DFT results

Task: estimate the ωB97M-V//ωB97X-D3(BJ) result for gaseous Si(iBu)Cl3 (name: trichloro(isobutyl)silane).
Answer: electron affinity (adiabatic) 0.28 eV